Relaxed structures from a DFT study of interstitial H near the interface of GeO2 on Ge(110)

They can include metastable forms and reference structures, such as a clean host or a free molecule. Learned potentials proposed many of the starting structures, and made any amorphous part.

A periodic cell (Ge127H5O71, net moment 1 μB), relaxed in HSE06:
203
Lattice="11.3532 0 0 0 12.0419 0 -0.2367 0.3268 27.2834" pbc="T T T"
Ge 2.766 2.085 0.683
Ge 1.311 0.128 0.837
Ge 8.528 6.137 0.753
Ge 2.634 6.169 0.778
Ge 2.65 10.088 0.792
Ge 8.395 10.122 0.808
Ge 7.083 0.128 0.927
Ge 7.259 4.009 0.905
Ge 1.348 4.067 0.873
Ge 8.639 1.97 0.969
Ge 1.202 8.142 1.034
Ge 7.069 8.105 1.072
Ge 4.222 2.107 2.697
Ge 4.252 6.109 2.732
Ge 5.57 0.073 2.831
Ge 5.689 4.066 2.824
Ge 9.998 6.101 2.768
Ge 4.13 10.124 2.804
Ge 9.812 10.145 2.84
Ge -0.008 0.042 2.915
Ge 0.034 4.093 2.933
Ge 9.997 2.082 2.959
Ge 5.6 8.164 3
Ge 11.259 8.171 3.047
H 7.283 6.157 3.145
Ge 8.232 6.098 4.484
Ge 7.003 0.086 4.838
Ge 2.819 2.089 4.761
Ge 2.839 6.105 4.791
Ge 1.409 0.068 4.896
Ge 8.471 2.06 4.877
Ge 7.005 4.014 4.886
Ge 1.431 4.105 4.911
Ge 1.404 8.106 4.95
Ge 2.807 10.112 4.87
Ge 8.454 10.159 4.876
Ge 7.013 8.186 4.991
Ge 4.197 2.091 6.812
Ge 4.225 6.112 6.838
Ge 9.847 6.112 6.829
Ge -0.039 0.089 6.878
Ge 5.625 0.095 6.855
Ge 9.896 2.088 6.869
Ge 5.623 4.093 6.892
Ge 11.292 4.115 6.86
Ge 11.291 8.1 6.902
Ge 4.224 10.118 6.871
Ge 9.893 10.126 6.861
Ge 5.636 8.113 6.995
Ge 2.758 2.1 8.813
Ge 2.795 6.112 8.845
Ge 7.071 12.131 8.828
Ge 8.483 2.1 8.865
Ge 1.351 4.129 8.88
Ge 7.063 4.101 8.876
Ge 8.488 6.105 8.894
Ge 1.358 8.098 8.901
Ge 2.775 10.114 8.852
Ge 8.473 10.11 8.868
Ge 1.359 12.125 8.883
Ge 7.063 8.097 8.988
Ge 4.201 2.096 10.796
Ge 5.616 4.099 10.845
Ge 4.233 10.101 10.819
Ge 5.619 12.125 10.787
Ge 9.907 2.129 10.858
Ge -0.044 4.134 10.904
Ge 4.201 6.098 10.871
Ge -0.031 8.111 10.92
Ge 9.891 10.097 10.863
Ge -0.067 12.124 10.883
Ge 9.855 6.121 10.963
Ge 5.632 8.1 10.998
Ge 7.151 12.13 12.683
Ge 2.779 2.068 12.79
Ge 8.454 2.134 12.815
Ge 2.902 10.146 12.846
Ge 1.408 12.083 12.835
Ge 1.36 4.077 12.919
Ge 6.935 4.098 12.899
Ge 2.792 6.098 12.888
Ge 1.45 8.141 12.889
Ge 8.484 10.077 12.86
Ge 8.367 6.108 12.976
Ge 6.977 8.145 13.094
Ge 5.865 0.256 14.693
Ge 9.852 1.942 14.808
Ge 4.191 2.028 14.78
Ge -0.041 8.065 14.827
Ge 9.892 10.039 14.847
Ge 4.356 10.374 14.845
Ge -0.057 12.012 14.788
Ge 11.189 4.001 14.875
Ge 5.434 4.138 14.889
Ge 9.895 6.076 14.909
Ge 4.133 6.236 14.96
Ge 5.508 8.254 15.186
O 7.027 0.349 16.075
O 3.098 1.622 16.125
O 6.717 3.967 16.106
H 9.004 10.031 16.092
O 3.132 10.698 16.075
O 2.999 6.222 16.327
O 0.827 4.058 16.352
O 0.796 8.109 16.393
O 0.781 11.966 16.35
O 9.075 6.336 16.474
Ge 8.458 1.22 16.673
Ge 2.466 12.157 16.744
O 6.13 8.171 16.858
H 6.331 11.432 17.207
Ge 2.021 7.288 17.293
O 5.624 10.893 17.613
O 9.223 12.062 17.744
O 11.118 1.924 17.762
Ge 6.9 3.695 17.814
O 7.992 2.363 17.916
Ge 0.239 3.575 17.922
Ge 9.139 5.814 18.134
O 2.918 8.541 18.083
Ge 6.102 9.337 18.19
O 10.256 4.537 18.448
O 2.724 0.229 18.451
O 7.567 5.137 18.515
O 1.302 6.314 18.542
O 5.426 3.201 18.599
Ge 10.417 0.714 18.816
O 7.722 9.284 18.839
O 1.522 3.603 19.082
O 9.484 7.128 19.234
O 0.151 11.528 19.397
O 3.813 5.271 19.469
Ge 2.076 5.161 19.608
O 5.085 9.058 19.577
Ge 3.376 8.875 19.731
Ge 1.833 11.712 19.835
Ge 4.789 3.943 20.038
Ge 8.272 8.121 20.006
O 9.872 1.64 20.17
O 6.946 7.081 20.427
O 2.469 10.199 20.39
O 3.135 7.616 20.897
O 3.678 3.047 21.01
O 6.155 4.368 21.02
O 1.96 0.816 21.134
O 1.497 5.428 21.222
O 7.52 0.734 21.346
O 8.776 8.955 21.457
Ge 6.686 5.893 21.643
O 4.685 0.488 21.666
Ge 9.008 1.58 21.654
Ge 3.344 1.573 21.859
Ge 1.977 6.917 21.978
O 8.712 3.214 22.097
O 0.572 7.92 22.191
O 6.302 10.385 22.192
Ge 6.24 12.129 22.328
O 5.354 6.521 22.588
O 8.082 5.721 22.684
Ge 7.727 9.529 22.746
O 10.036 0.96 22.908
O 0.042 10.544 23.045
O 2.895 1.884 23.513
Ge 8.637 4.257 23.469
O 2.673 6.483 23.517
Ge 0.266 8.919 23.577
O 8.564 10.744 23.639
Ge 10.113 11.501 23.745
O 7.23 8.272 23.819
O 6.391 0.727 23.945
Ge 5.763 7.364 24.042
O 10.202 4.516 24.192
O 4.575 3.894 24.384
O 10.169 8.388 24.426
O 7.448 3.745 24.643
O 4.473 8.415 24.596
O 1.589 8.74 24.729
Ge 3.077 3.08 24.771
O 1.765 4.242 24.822
Ge 2.048 7.055 25.027
H 3.999 12.249 25.012
O 0.183 2.144 25.178
Ge 0.082 3.897 25.258
Ge 5.969 4.458 25.257
O 6.132 6.187 25.259
Ge 5.471 12.174 25.323
O 10.439 11.66 25.437
O 0.452 6.388 25.471
O 6.008 10.52 25.631
Ge 10.451 7.454 25.878
Ge 4.789 9.346 26.05
O 3.241 2.289 26.325
Ge 10.832 1.056 26.362
O 9.067 6.568 26.412
O 3.079 6.749 26.394
O 3.413 10.26 26.602
O 5.944 0.983 26.763
O 9.334 1.868 26.796
O 5.777 4.081 26.935
H 9.056 10.415 26.863
O -0.215 4.252 26.955
O 5.445 8.275 27.233
O 10.946 8.522 27.165

A periodic cell (Ge254H8O142), relaxed in HSE06:
404
Lattice="11.3532 12.0419 0 -11.3532 12.0419 0 -0.2367 0.3268 27.2834" pbc="T T T"
Ge -8.585 14.15 0.701
Ge 2.768 14.15 0.701
Ge -2.88 6.132 0.75
Ge 2.615 6.171 0.769
Ge -8.697 10.078 0.808
Ge -2.957 10.116 0.806
Ge 2.656 10.078 0.808
Ge 8.396 10.116 0.806
Ge -10.025 12.176 0.85
Ge 1.329 12.176 0.85
Ge -2.88 18.174 0.75
Ge 2.615 18.212 0.769
Ge 1.32 4.079 0.888
Ge -4.269 12.165 0.926
Ge 7.085 12.165 0.926
Ge -4.099 16.033 0.879
Ge 7.254 16.033 0.879
Ge 1.32 16.12 0.888
Ge -4.301 8.109 1.045
Ge 1.188 8.142 1.046
Ge 7.052 8.109 1.045
Ge -2.706 14.001 0.972
Ge 8.647 14.001 0.972
Ge 1.188 20.183 1.046
Ge 4.227 6.105 2.72
Ge -7.105 14.163 2.707
Ge 4.248 14.163 2.707
Ge 4.227 18.147 2.72
Ge -1.481 6.107 2.828
Ge -7.194 10.105 2.814
Ge -1.54 10.142 2.839
Ge 4.16 10.105 2.814
Ge -5.772 12.112 2.835
Ge 5.582 12.112 2.835
Ge -5.644 16.146 2.811
Ge 5.709 16.146 2.811
Ge -1.481 18.149 2.828
Ge -1.54 22.184 2.839
Ge -0.013 0.046 2.912
Ge -0.015 4.129 2.939
Ge -0.013 12.088 2.912
Ge -0.015 16.171 2.939
Ge -1.357 2.088 2.966
Ge -5.734 8.116 2.993
Ge -0.131 8.143 3.048
Ge 5.619 8.116 2.993
Ge -1.357 14.13 2.966
Ge -0.131 20.184 3.048
Ge 2.836 6.106 4.796
Ge -4.34 12.133 4.839
Ge 7.013 12.133 4.839
Ge -8.536 14.145 4.754
Ge 2.817 14.145 4.754
Ge 2.836 18.148 4.796
Ge 1.415 4.117 4.901
Ge -2.897 6.103 4.855
Ge 1.392 8.103 4.94
Ge -8.546 10.104 4.863
Ge -2.913 10.139 4.864
Ge 2.807 10.104 4.863
Ge 8.441 10.139 4.864
Ge -9.938 12.114 4.882
Ge 1.415 12.114 4.882
Ge -2.897 14.133 4.869
Ge 8.456 14.133 4.869
Ge -4.314 16.146 4.871
Ge 7.039 16.146 4.871
Ge 1.415 16.159 4.901
Ge -2.897 18.145 4.855
Ge 1.392 20.145 4.94
Ge -4.31 8.116 4.971
Ge 7.044 8.116 4.971
Ge 4.225 6.114 6.841
Ge -1.463 10.121 6.848
Ge -5.731 12.138 6.846
Ge 5.622 12.138 6.846
Ge -7.153 14.141 6.803
Ge 4.201 14.141 6.803
Ge 4.225 18.156 6.841
Ge -1.463 22.163 6.848
Ge -1.46 2.097 6.858
Ge -0.038 4.106 6.88
Ge -1.467 6.105 6.868
Ge -0.047 8.106 6.911
Ge -7.128 10.114 6.864
Ge 4.225 10.114 6.864
Ge -11.394 12.13 6.862
Ge -0.041 12.13 6.862
Ge -1.46 14.139 6.858
Ge -5.723 16.142 6.868
Ge -0.038 16.148 6.88
Ge 5.63 16.142 6.868
Ge -1.467 18.147 6.868
Ge -0.047 20.148 6.911
Ge -5.711 8.111 6.969
Ge 5.642 8.111 6.969
Ge 2.8 6.113 8.85
Ge -8.573 10.114 8.848
Ge 2.78 10.114 8.848
Ge -4.282 12.135 8.819
Ge 7.071 12.135 8.819
Ge -8.581 14.139 8.812
Ge 2.772 14.139 8.812
Ge 2.8 18.155 8.85
Ge 1.371 4.12 8.887
Ge -2.864 6.107 8.903
Ge 1.366 8.103 8.902
Ge -2.876 10.115 8.86
Ge 8.477 10.115 8.86
Ge -9.991 12.126 8.87
Ge 1.362 12.126 8.87
Ge -2.867 14.143 8.858
Ge 8.486 14.143 8.858
Ge -4.29 16.145 8.862
Ge 7.063 16.145 8.862
Ge 1.371 16.162 8.887
Ge -2.864 18.148 8.903
Ge 1.366 20.145 8.902
Ge -4.289 8.104 8.97
Ge 7.065 8.104 8.97
Ge -7.114 10.106 10.813
Ge 4.239 10.106 10.813
Ge -5.725 12.124 10.785
Ge 5.628 12.124 10.785
Ge -7.141 14.136 10.795
Ge 4.213 14.136 10.795
Ge -5.731 16.141 10.838
Ge 5.623 16.141 10.838
Ge -1.44 2.13 10.85
Ge -0.037 4.133 10.902
Ge 4.209 6.101 10.87
Ge -0.028 8.112 10.919
Ge -1.457 10.1 10.856
Ge -0.061 12.125 10.873
Ge -1.44 14.172 10.85
Ge -0.037 16.175 10.902
Ge 4.209 18.143 10.87
Ge -0.028 20.154 10.919
Ge -1.457 22.142 10.856
Ge -0.061 24.167 10.873
Ge -1.495 6.12 10.961
Ge -5.713 8.102 10.988
Ge 5.64 8.102 10.988
Ge -1.495 18.162 10.961
Ge -4.194 12.128 12.68
Ge 7.159 12.128 12.68
Ge -8.449 10.148 12.838
Ge 2.904 10.148 12.838
Ge -9.941 12.088 12.828
Ge 1.412 12.088 12.828
Ge -8.567 14.113 12.786
Ge 2.787 14.113 12.786
Ge -2.892 14.174 12.809
Ge 8.461 14.174 12.809
Ge 1.367 4.079 12.917
Ge 2.798 6.101 12.886
Ge 1.454 8.143 12.885
Ge -2.861 10.078 12.855
Ge 8.492 10.078 12.855
Ge -4.411 16.137 12.893
Ge 1.367 16.12 12.917
Ge 6.942 16.137 12.893
Ge 2.798 18.142 12.886
Ge 1.454 20.185 12.885
Ge -2.981 6.106 12.973
Ge -2.981 18.148 12.973
Ge -4.368 8.146 13.085
Ge 6.985 8.146 13.085
Ge -5.484 12.3 14.687
Ge 5.869 12.3 14.687
Ge -1.496 1.941 14.804
Ge -0.037 8.063 14.823
Ge -1.454 10.039 14.842
Ge -6.995 10.377 14.836
Ge 4.359 10.377 14.836
Ge -0.05 12.014 14.783
Ge -1.496 13.983 14.804
Ge -7.155 14.073 14.776
Ge 4.198 14.073 14.776
Ge -0.037 20.105 14.823
Ge -1.454 22.081 14.842
Ge -0.05 24.055 14.783
Ge -0.159 4 14.872
Ge -1.454 6.075 14.907
Ge -0.159 16.042 14.872
Ge -5.912 16.182 14.885
Ge 5.441 16.182 14.885
Ge -1.454 18.117 14.907
Ge 4.141 6.24 14.956
Ge 4.141 18.282 14.956
Ge -5.838 8.258 15.18
Ge 5.515 8.258 15.18
H -2.344 10.03 16.085
H 9.009 10.03 16.085
O -8.212 10.696 16.073
O 3.141 10.696 16.073
O -4.325 12.391 16.072
O 7.028 12.391 16.072
O -8.243 13.663 16.124
O 3.11 13.663 16.124
O -4.632 16.015 16.105
O 6.721 16.015 16.105
O 3.009 6.22 16.326
O -10.563 11.972 16.345
O 0.79 11.972 16.345
O 3.009 18.262 16.326
O 0.827 4.06 16.353
O 0.803 8.108 16.389
O 0.827 16.102 16.353
O 0.804 20.15 16.389
O -2.271 6.332 16.475
O -2.271 18.374 16.475
Ge -8.878 12.157 16.74
Ge 2.475 12.157 16.74
Ge -2.893 13.261 16.668
Ge 8.46 13.261 16.668
O -5.218 8.185 16.854
O 6.135 8.185 16.854
H -5.023 11.44 17.209
H 6.331 11.44 17.209
Ge 2.027 7.285 17.288
Ge 2.027 19.327 17.288
O -5.726 10.906 17.629
O 5.627 10.906 17.629
O -2.13 12.061 17.739
O 9.223 12.061 17.739
O -0.24 1.925 17.762
O -0.24 13.967 17.762
Ge -4.45 15.737 17.812
Ge 6.903 15.737 17.812
Ge 0.239 3.575 17.921
O -3.357 14.405 17.911
O 7.997 14.405 17.911
Ge 0.239 15.617 17.921
Ge -2.21 5.815 18.136
O 2.919 8.54 18.081
Ge -2.21 17.856 18.136
O 2.919 20.582 18.081
Ge -5.251 9.345 18.192
Ge 6.102 9.345 18.192
O -8.626 12.271 18.448
O 2.727 12.271 18.448
O -1.091 4.541 18.456
O -3.783 5.135 18.516
O 1.307 6.311 18.537
O -1.091 16.583 18.456
O -3.782 17.177 18.516
O 1.307 18.353 18.537
O -5.923 15.241 18.598
O 5.43 15.241 18.598
O -3.633 9.288 18.846
O 7.72 9.288 18.846
Ge -0.938 12.753 18.813
Ge 10.415 12.753 18.813
O 1.527 3.599 19.077
O 1.527 15.641 19.077
O -1.872 7.13 19.236
O -1.872 19.172 19.236
O 0.153 11.527 19.39
O 0.153 23.568 19.39
O 3.816 5.269 19.47
O 3.816 17.311 19.47
Ge 2.079 5.158 19.603
O -6.269 9.057 19.577
O 5.084 9.057 19.577
Ge 2.079 17.2 19.603
Ge -7.979 8.874 19.73
Ge 3.374 8.874 19.73
Ge -9.52 11.712 19.831
Ge 1.833 11.712 19.831
Ge -3.085 8.121 20.01
Ge -6.562 15.981 20.037
Ge 4.791 15.981 20.037
Ge -3.085 20.163 20.01
O -1.484 1.629 20.172
O -1.484 13.671 20.172
O -4.412 7.081 20.427
O -8.886 10.199 20.387
O 2.467 10.199 20.387
O -4.412 19.122 20.427
O 3.128 7.617 20.897
O 3.128 19.659 20.897
O -7.674 15.086 21.01
O 3.679 15.086 21.01
O -5.198 16.407 21.021
O 6.156 16.407 21.021
O -9.398 12.858 21.131
O 1.955 12.858 21.131
O 1.495 5.423 21.215
O 1.495 17.465 21.215
O -3.841 12.777 21.35
O 7.512 12.777 21.35
O -2.584 8.952 21.466
O -2.585 20.993 21.466
Ge -4.671 5.891 21.642
Ge -4.671 17.933 21.642
O -6.677 12.526 21.674
O 4.676 12.526 21.674
Ge -2.349 13.618 21.654
Ge 9.004 13.618 21.654
Ge -8.017 13.614 21.86
Ge 3.337 13.614 21.86
Ge 1.967 6.913 21.972
Ge 1.967 18.955 21.972
O -2.636 3.214 22.093
O -2.636 15.255 22.093
O 0.555 7.907 22.186
O -5.055 10.386 22.197
O 6.298 10.386 22.197
O 0.555 19.949 22.186
Ge -5.12 12.13 22.331
Ge 6.233 12.129 22.331
O -6.004 6.515 22.588
O 5.349 6.515 22.588
O -3.273 5.721 22.682
O -3.273 17.763 22.682
Ge -3.633 9.528 22.753
Ge 7.72 9.528 22.753
O -1.328 12.997 22.915
O 10.025 12.997 22.915
O 0.022 10.531 23.037
O 0.022 22.573 23.037
Ge -2.721 4.255 23.465
O 2.66 6.478 23.512
O -8.471 13.927 23.514
O 2.882 13.927 23.514
Ge -2.721 16.297 23.465
O 2.66 18.52 23.512
Ge 0.247 8.907 23.571
Ge 0.247 20.948 23.571
O -2.798 10.739 23.655
O 8.555 10.739 23.655
Ge -1.247 11.495 23.75
Ge 10.106 11.495 23.75
O -4.136 8.271 23.826
O 7.218 8.271 23.826
O -4.97 12.773 23.948
O 6.383 12.773 23.948
Ge -5.602 7.362 24.042
Ge 5.751 7.362 24.042
O -1.163 4.515 24.2
O -1.163 16.556 24.2
O -1.199 8.373 24.428
O -6.793 15.938 24.373
O 4.56 15.938 24.373
O -1.199 20.415 24.428
O -6.897 8.412 24.586
O 4.456 8.412 24.586
O -3.918 15.786 24.633
O 7.435 15.786 24.633
O 1.574 8.733 24.718
O 1.574 20.775 24.718
O 1.751 4.246 24.816
Ge -8.29 15.126 24.77
Ge 3.063 15.126 24.77
O 1.751 16.288 24.816
Ge 2.036 7.05 25.023
H -7.366 12.272 25.021
H 3.987 12.272 25.021
Ge 2.036 19.092 25.023
O 0.182 2.139 25.174
O 0.182 14.181 25.174
Ge -5.398 16.497 25.245
Ge 5.956 16.497 25.245
Ge 0.073 3.89 25.259
O -5.234 6.185 25.261
Ge -5.894 12.183 25.324
Ge 5.459 12.183 25.324
Ge 0.073 15.932 25.259
O -5.234 18.227 25.261
O -0.901 11.652 25.439
O 10.452 11.652 25.439
O 0.444 6.387 25.487
O 0.444 18.429 25.487
O -5.371 10.523 25.622
O 5.982 10.523 25.622
Ge -0.904 7.46 25.891
Ge -0.904 19.501 25.891
Ge -6.594 9.352 26.036
Ge 4.759 9.352 26.036
O -8.129 14.353 26.333
O 3.224 14.353 26.333
Ge -0.505 1.046 26.364
O 3.069 6.75 26.39
Ge -0.505 13.088 26.364
O 3.069 18.792 26.39
O -2.272 6.563 26.451
O -2.272 18.604 26.451
O -7.974 10.257 26.591
O 3.379 10.257 26.591
H -2.31 10.409 26.85
H 9.043 10.409 26.85
O -5.414 13.023 26.768
O 5.94 13.023 26.768
O -2.008 13.892 26.803
O 9.345 13.892 26.803
O -5.588 16.102 26.92
O 5.765 16.102 26.92
O -0.226 4.236 26.957
O -0.227 16.278 26.957
O -5.944 8.292 27.231
O 5.409 8.292 27.231
O -0.404 8.547 27.159
O -0.404 20.589 27.159
